First-principles data

Crystal  Symmetry  Theory  Remark  Fe2Co3Al–Fe2Co3Ga mixing energy (P4/mmm endmembers as reference) [meV/atom]
ordered Fe2Co3Al0.5Ga0.5  I4/mmm, #139  DFT-PBEsol  doubtful: it includes the strain energy of another functional's geometry  -0.458